Relaxed structures from a DFT study of Si on C's site near the interface of nitrided SiO2 on the polar faces of 4H-SiC

They can include metastable forms and reference structures, such as a clean host or a free molecule. Learned potentials proposed many of the starting structures, and made any amorphous part.

A periodic cell (C165H6N26O124Si245, charge +2), relaxed in HSE06:
566
Lattice="10.6704 11.089 0 -11.524 11.089 0 -0.4669 -0.38 26.8402" pbc="T T T"
C -3.531 11.788 0.557
C 7.567 11.788 0.562
C 3.289 7.286 0.704
C 0.207 7.944 0.698
C -9.491 13.148 0.742
C 1.608 13.147 0.733
C 2.866 18.381 0.708
C -0.216 19.032 0.695
C -0.964 2.937 0.827
C -4.76 6.515 0.767
C -1.39 14.026 0.822
C -5.185 17.606 0.763
C 1.217 5.057 0.891
N -2.72 8.786 0.913
N 8.378 8.786 0.911
N -5.689 9.566 0.896
N 5.409 9.565 0.894
N -0.549 10.968 0.922
N 10.549 10.969 0.925
N 4.585 12.465 0.95
C 0.794 16.147 0.888
N -1.846 5.823 1.034
N -8.643 10.249 0.969
N 2.455 10.247 0.966
N -6.515 12.466 0.953
N -4.425 14.696 0.995
N 6.673 14.696 0.999
N -7.327 15.372 1.001
N 3.772 15.373 0.998
N -2.271 16.911 1.03
Si -6.067 7.855 1.306
Si 5.029 7.853 1.301
Si 1.995 8.548 1.345
Si -1.049 9.286 1.315
Si -3.991 10.007 1.274
Si 7.108 10.006 1.274
Si -1.791 12.221 1.326
Si 9.308 12.221 1.33
Si 1.569 19.639 1.349
Si -1.473 20.375 1.313
Si 0.768 3.331 1.45
Si 2.948 5.514 1.447
Si -3.049 7.076 1.42
Si -6.955 10.758 1.387
Si 4.143 10.757 1.384
Si -9.943 11.412 1.383
Si 1.154 11.411 1.378
Si -4.839 12.991 1.368
Si 6.26 12.991 1.37
Si -7.761 13.677 1.387
Si 3.338 13.677 1.382
Si 0.343 14.42 1.444
Si 2.524 16.606 1.444
Si -3.474 18.164 1.417
Si -2.318 4.135 1.455
Si -0.158 6.248 1.488
Si -2.745 15.224 1.45
Si -5.678 15.866 1.453
Si 5.419 15.866 1.457
Si -0.583 17.337 1.484
C -6.102 7.775 3.218
C 4.994 7.773 3.215
C 1.994 8.496 3.244
C -0.97 9.238 3.227
C -3.966 10.03 3.203
C 7.132 10.03 3.201
C -1.838 12.222 3.23
C 9.26 12.223 3.233
C 1.568 19.587 3.245
C -1.395 20.328 3.225
C 0.749 3.334 3.316
C -2.263 4.088 3.321
C 2.884 5.564 3.315
C -0.118 6.288 3.339
C -3.118 7.057 3.295
C -6.953 10.734 3.272
C 4.145 10.733 3.268
C -9.943 11.468 3.271
C 1.154 11.467 3.266
C -4.811 12.945 3.259
C 6.288 12.945 3.26
C -7.808 13.681 3.281
C 3.29 13.681 3.276
C 0.322 14.422 3.309
C -2.691 15.177 3.316
C -5.666 15.918 3.319
C 5.432 15.918 3.321
C 2.459 16.655 3.311
C -0.544 17.377 3.334
C -3.544 18.146 3.293
Si 0.303 1.605 3.899
Si 2.457 3.83 3.928
Si -0.547 4.561 3.937
Si -3.538 5.33 3.933
Si 4.585 6.064 3.916
Si 1.593 6.787 3.919
Si -1.407 7.538 3.916
Si -4.397 8.3 3.871
Si 6.7 8.299 3.868
Si -7.386 9.007 3.877
Si 3.711 9.006 3.872
Si 0.723 9.738 3.881
Si -2.258 10.487 3.856
Si 8.842 10.487 3.855
Si -5.245 11.23 3.891
Si 5.853 11.23 3.888
Si -8.234 11.959 3.907
Si 2.862 11.959 3.9
Si -0.125 12.694 3.893
Si -3.115 13.442 3.899
Si 7.984 13.442 3.902
Si -6.094 14.179 3.91
Si 5.004 14.179 3.907
Si 2.03 14.92 3.921
Si -0.975 15.651 3.93
Si -3.965 16.419 3.931
Si 4.159 17.154 3.917
Si 1.166 17.878 3.917
Si -1.833 18.629 3.913
Si 0.298 20.828 3.885
C 0.303 1.61 5.792
C 2.45 3.837 5.813
C -0.546 4.571 5.818
C -3.538 5.327 5.814
C 4.581 6.065 5.805
C 1.589 6.792 5.811
C -1.409 7.538 5.804
C -4.401 8.285 5.781
C 6.696 8.285 5.778
C -7.385 9.006 5.785
C 3.712 9.005 5.782
C 0.728 9.737 5.781
C -2.26 10.48 5.764
C 8.839 10.482 5.762
C -5.246 11.229 5.793
C 5.852 11.229 5.79
C -8.231 11.965 5.802
C 2.865 11.964 5.794
C -0.126 12.698 5.785
C -3.111 13.442 5.792
C 7.988 13.442 5.795
C -6.09 14.184 5.8
C 5.009 14.185 5.795
C 2.023 14.926 5.804
C -0.975 15.661 5.809
C -3.966 16.416 5.812
C 4.156 17.155 5.803
C 1.162 17.883 5.807
C -1.835 18.63 5.799
C 0.302 20.828 5.783
Si 0.739 3.337 6.414
Si -2.262 4.086 6.41
Si 2.878 5.565 6.418
Si -0.127 6.306 6.413
Si -3.118 7.051 6.419
Si -6.101 7.787 6.42
Si 4.997 7.785 6.415
Si 2.009 8.514 6.416
Si -0.979 9.258 6.41
Si -3.968 10 6.407
Si 7.133 10.001 6.403
Si -6.954 10.731 6.417
Si 4.144 10.732 6.406
Si -9.94 11.461 6.403
Si 1.156 11.461 6.392
Si -1.834 12.201 6.391
Si 9.266 12.2 6.396
Si -4.815 12.95 6.418
Si 6.283 12.951 6.415
Si -7.793 13.691 6.417
Si 3.305 13.693 6.404
Si 0.309 14.429 6.402
Si -2.69 15.175 6.405
Si -5.67 15.913 6.422
Si 5.427 15.915 6.421
Si 2.451 16.656 6.413
Si -0.554 17.397 6.407
Si -3.543 18.142 6.415
Si 1.583 19.605 6.424
Si -1.404 20.35 6.411
C -1.404 1.108 8.277
C 0.739 3.343 8.302
C -2.267 4.093 8.287
C -5.247 4.825 8.312
C 2.879 5.567 8.305
C -0.131 6.315 8.299
C -3.115 7.046 8.317
C -6.103 7.782 8.315
C 4.995 7.78 8.314
C -9.089 8.516 8.325
C 2.008 8.514 8.324
C -0.977 9.26 8.313
C -3.97 9.997 8.306
C 7.131 9.998 8.301
C -6.955 10.731 8.318
C 4.142 10.73 8.309
C -9.936 11.459 8.286
C 1.158 11.458 8.278
C -1.836 12.196 8.273
C -4.817 12.954 8.312
C 6.282 12.955 8.309
C -7.788 13.698 8.3
C 3.312 13.697 8.283
C 0.308 14.433 8.285
C -2.697 15.182 8.28
C -5.676 15.912 8.315
C 2.453 16.656 8.292
C -0.559 17.404 8.285
C -3.54 18.138 8.311
C -1.402 20.354 8.307
Si -1.002 2.84 8.864
Si -3.964 3.597 8.93
Si 1.165 5.1 8.891
Si -1.829 5.808 8.931
Si -4.826 6.55 8.94
Si 3.292 7.283 8.943
Si 0.296 8.026 8.943
Si -2.69 8.773 8.932
Si -5.676 9.498 8.947
Si 5.428 9.499 8.932
Si 2.434 10.24 8.93
Si -11.637 10.987 8.933
Si -0.547 10.988 8.918
Si -3.539 11.721 8.93
Si 7.565 11.722 8.927
Si -6.525 12.459 8.94
Si 4.574 12.46 8.927
Si -9.486 13.171 8.889
Si 1.611 13.182 8.86
Si -1.432 13.931 8.855
Si -4.391 14.684 8.932
Si 3.718 15.422 8.936
Si 0.738 16.194 8.877
Si -2.253 16.897 8.925
Si -5.244 17.636 8.934
Si -0.132 19.116 8.947
Si -3.106 19.865 8.932
Si -7.808 7.284 8.952
Si -8.665 10.239 8.954
Si -7.378 15.421 8.95
C -1.008 2.84 10.717
C 1.623 13.178 10.717
C -1.44 13.927 10.707
C 0.739 16.208 10.739
C -3.957 3.602 10.828
C 1.165 5.12 10.762
C -1.823 5.808 10.843
C -4.823 6.547 10.84
C -2.688 8.778 10.831
C 5.42 9.487 10.835
C -11.629 10.998 10.841
C -0.538 10.994 10.827
C -3.537 11.725 10.832
C 7.566 11.728 10.827
C -6.532 12.464 10.839
C 4.567 12.457 10.828
C -9.476 13.165 10.754
C -4.386 14.69 10.831
C 3.719 15.422 10.845
C -2.249 16.893 10.829
C -5.241 17.634 10.83
C -3.104 19.872 10.827
C -7.817 7.275 10.86
C 3.283 7.281 10.873
C 0.292 8.027 10.884
C -5.681 9.488 10.853
C -8.671 10.235 10.868
C 2.426 10.235 10.861
C -7.38 15.432 10.87
C -0.146 19.112 10.857
Si 0.734 3.339 11.143
Si 0.304 14.439 11.118
Si -1.384 1.147 11.432
Si -2.228 4.063 11.431
Si -3.114 7.047 11.434
Si 2.002 8.508 11.424
Si -0.996 9.284 11.445
Si 7.13 10.004 11.437
Si 4.151 10.728 11.435
Si 1.163 11.519 11.428
Si -1.82 12.238 11.421
Si -4.825 12.967 11.438
Si 6.278 12.966 11.428
Si 3.28 13.699 11.439
Si -2.658 15.159 11.428
Si -3.525 18.141 11.424
Si -5.239 4.823 11.464
Si 2.839 5.551 11.49
Si -0.124 6.281 11.488
Si -6.115 7.753 11.49
Si 5.007 7.753 11.462
Si -9.112 8.5 11.482
Si -3.98 10.005 11.454
Si -6.956 10.733 11.462
Si -9.93 11.489 11.501
Si -7.82 13.698 11.464
Si -5.654 15.917 11.476
Si 2.416 16.636 11.478
Si -0.546 17.373 11.479
Si -1.401 20.375 11.47
C 0.308 14.434 12.844
C 0.737 3.347 12.87
C -1.367 1.177 13.336
C -3.111 7.054 13.308
C 7.112 10.011 13.323
C 4.123 10.695 13.34
C -1.794 12.259 13.327
C -4.838 12.979 13.311
C 6.253 12.973 13.299
C -2.618 15.142 13.348
C -3.521 18.152 13.291
C -2.192 4.054 13.354
C -5.208 4.826 13.377
C -6.136 7.72 13.414
C 4.972 7.712 13.374
C -9.13 8.49 13.366
N 2.002 8.517 13.359
C -0.983 9.299 13.369
C -3.978 10.011 13.351
C -6.955 10.722 13.355
C 1.187 11.552 13.377
C -7.837 13.725 13.377
C 3.262 13.707 13.352
C -5.615 15.928 13.396
C 2.392 16.593 13.417
C -0.555 17.347 13.436
C -1.408 20.409 13.381
C 2.81 5.557 13.457
C -0.13 6.293 13.47
C -9.927 11.517 13.494
Si 0.362 1.845 13.888
Si -2.692 2.353 13.927
Si 2.205 3.747 13.896
Si -0.373 4.382 13.904
Si -3.462 5.311 13.893
Si 6.713 8.269 13.95
Si -7.417 8.989 13.924
Si 3.748 8.972 13.911
Si 0.724 9.834 13.882
Si 8.807 10.556 13.938
Si 5.837 11.247 13.923
Si -0.079 12.953 13.85
Si -3.116 13.454 13.918
Si 1.783 14.834 13.865
Si -0.801 15.483 13.88
Si -3.849 16.428 13.921
Si -1.458 7.588 13.982
Si -4.416 8.264 13.97
Si -2.293 10.567 13.952
Si -5.266 11.259 13.952
Si -8.185 11.99 14.009
Si 2.914 11.994 13.96
Si -6.098 14.224 13.992
Si 4.991 14.214 13.98
Si -1.841 18.681 13.955
Si -6.559 5.955 14.054
Si 4.565 5.963 14.055
Si 1.544 6.767 14.095
Si -10.374 9.749 14.066
Si 1.137 17.828 14.079
C 0.734 3.308 15.187
C 0.313 14.379 15.161
H 6.689 8.259 15.429
O -3.226 5.355 15.523
H -4.407 8.259 15.451
O 3.667 8.772 15.535
O -7.606 8.946 15.544
O -3.549 16.555 15.529
O -2.731 2.175 15.566
O -2.517 10.731 15.605
O 8.534 10.731 15.568
O 3.18 12.013 15.598
O -7.868 12.075 15.628
O -3.11 13.274 15.555
O 4.522 5.688 15.7
N -1.727 7.719 15.711
N -5.208 11.513 15.696
N 5.854 11.479 15.659
N 4.918 14.169 15.741
O 4.096 16.725 15.691
N -2.01 18.88 15.666
N -6.139 14.208 15.75
N 0.321 20.521 15.807
N 1.524 6.996 15.892
N 1.206 17.888 15.854
Si 0.75 9.668 16.179
Si 7.474 11.823 16.186
Si -3.591 11.855 16.201
H 0.297 14.348 16.248
H 0.719 3.274 16.274
Si -8.959 8.438 16.281
Si 4.614 12.528 16.261
Si -6.456 12.57 16.298
Si -2.197 6.199 16.407
Si -2.521 17.424 16.429
Si 2.517 8.295 16.542
O -0.757 5.428 16.633
Si 4.527 15.545 16.743
Si -6.504 15.591 16.738
O -1.153 16.545 16.694
Si -1.032 19.879 16.696
Si -1.118 8.673 17.002
Si 0.493 6.298 17.226
Si 0.192 17.359 17.182
O -5.386 16.276 17.693
O -3.297 17.877 17.74
O -0.39 18.784 17.719
O -5.077 5.161 17.761
O -2.906 6.634 17.754
O -8.492 8.406 17.803
O 7.428 11.901 17.762
O -3.565 11.978 17.774
O 3.426 14.922 17.811
O -7.595 15.034 17.836
O -1.713 20.813 17.821
O -0.173 7.639 17.861
O 4.47 12.541 17.872
O -6.605 12.626 17.911
O 2.981 7.993 18.021
O -1.898 9.405 18.207
Si -4.622 17.426 18.531
O 1.106 5.646 18.587
Si -4.277 6.318 18.557
O -0.028 11.201 18.573
O 0.738 16.762 18.609
O 5.97 7.646 18.743
O -5.106 7.701 18.692
Si 3.496 13.559 18.706
O 2.044 12.831 18.78
Si -7.531 13.686 18.755
O 0.244 0.705 18.859
O -9.017 13.085 18.916
Si 10.013 10.491 19.227
Si -8.61 8.882 19.325
O 2.22 10.186 19.28
Si -1.202 10.341 19.345
O -9.066 10.43 19.294
Si 7.166 11.421 19.275
Si -3.847 11.588 19.308
O -4.896 10.349 19.36
O 5.998 10.287 19.367
Si 1.343 11.541 19.415
Si 2.627 8.636 19.487
Si -9.809 11.846 19.546
Si -5.512 8.879 19.739
Si 5.609 8.775 19.845
O 8.549 10.792 19.761
O -7.111 8.893 19.922
O -2.375 11.252 19.892
O -4.047 16.867 19.918
O -3.699 5.811 19.965
Si 0.279 17.488 20.033
O -0.979 6.147 20.139
Si 0.651 6.294 20.063
O 1.448 7.736 20.124
O 6.951 12.77 20.123
O -4.196 12.936 20.11
O -1.359 17.317 20.136
O 1.049 18.942 20.081
O 4.038 8.653 20.242
O 4.033 13.752 20.203
O -6.942 13.893 20.232
O -0.8 20.945 20.576
O -0.502 9.684 20.668
O -2.237 3.852 20.835
Si -2.335 5.476 20.773
Si -2.696 16.629 20.778
O -2.594 15.003 20.931
O 0.943 11.786 20.965
O 6.397 8.409 21.188
O -4.895 8.451 21.157
O -10.045 11.966 21.153
Si -3.255 2.68 21.319
O 1.164 5.575 21.416
Si -3.653 13.847 21.356
O 0.783 16.77 21.398
Si 4.617 13.656 21.712
Si 0.165 10.639 21.837
Si -10.873 10.73 21.832
Si -6.424 13.721 21.752
O 6.021 14.46 21.795
O -5.023 14.524 21.91
O -3.411 10.357 22.128
O -2.535 6.079 22.243
O 7.676 10.414 22.19
O 4.983 12.144 22.167
O -6.077 12.19 22.176
O -2.961 17.283 22.219
O -2.542 1.853 22.514
Si -4.462 9.196 22.508
O -2.968 12.914 22.488
Si 6.693 9.202 22.552
O -0.546 0.186 22.745
O 3.503 14.184 22.733
O -9.857 9.943 22.817
O 1.243 9.935 22.806
O -0.987 11.247 22.758
O -7.574 14.206 22.756
Si 1.273 5.741 23.026
Si -2.565 11.43 22.984
Si 8.563 11.463 23.019
Si 0.863 16.874 23.005
O 5.359 9.802 23.224
O -5.72 9.849 23.265
O 2.326 6.887 23.449
O -3.759 8.127 23.441
Si -3.372 6.577 23.513
O 7.383 8.181 23.548
Si 4.872 11.3 23.543
O 1.391 15.458 23.542
Si -3.78 17.707 23.525
O 1.91 18.008 23.466
O 1.815 4.346 23.59
Si -6.228 11.346 23.55
O -4.698 5.673 23.694
O -5.123 16.819 23.679
O -0.527 17.208 23.746
O -0.111 6.109 23.755
O -7.789 11.298 23.868
O 3.316 11.257 23.894
Si 2.739 14.743 24.031
Si 3.183 3.653 24.061
Si 2.029 10.346 24.176
Si -9.058 10.365 24.169
O -2.928 11.102 24.542
O 8.235 11.128 24.584
O -6.511 7.306 24.676
O 4.566 7.315 24.675
O 4.207 4.679 24.774
Si -5.815 5.849 24.837
Si 5.291 5.872 24.832
O -2.464 6.525 24.826
Si -8.103 7.525 24.8
Si 2.971 7.498 24.793
O 5.738 11.928 24.778
O -5.389 11.979 24.802
O 3.764 15.755 24.762
O -2.88 17.572 24.834
O 2.517 9.022 24.927
O -8.529 9.058 24.928
Si -0.977 6.044 25.122
O -9.999 11.229 25.149
O 1.089 11.219 25.142
O -8.859 13.619 25.1
O 2.214 13.618 25.066
Si -1.382 17.124 25.117
O -0.041 2.168 25.242
O -0.476 13.233 25.234
O -2.82 2.37 25.379
O -3.234 13.448 25.365
O -1.115 4.468 25.497
Si -3.92 11.956 25.518
Si 7.192 11.953 25.528
O -1.508 15.546 25.493
Si 1.434 1.656 25.707
Si 1.002 12.738 25.698
Si -1.776 13.992 25.846
Si -1.355 2.909 25.852
O 2.542 6.693 26.142
O -0.297 7.138 26.146
O 2.127 17.807 26.144
O -0.714 18.224 26.143
O -5.008 5.861 26.228
O -5.423 16.975 26.221
H 0.79 4.681 26.642
H 0.369 15.771 26.64
